Crystal, Space group, Case, Method, a_iso(¹⁴N) [MHz], Dipolar hyperfine coupling T of ¹⁴N (A∥ = A_iso + 2T) [MHz], ¹⁴N nuclear quadrupole coupling constant [MHz], η_Q, Voronoi atomic spin population ρ [electrons], PAW-sphere s spin population of the atom [electrons]
beta-Si3N4, P63/m, "B on Si's site next to C on Si's site, charge +1, spin 1, about Cs symmetry, nucleus: N with 1 B at 1.61 Å and 1 Si at 1.81 Å, with the most spin", HSE06, 26.3, -20.0, -3.25, 0.05, 1.545, 0.039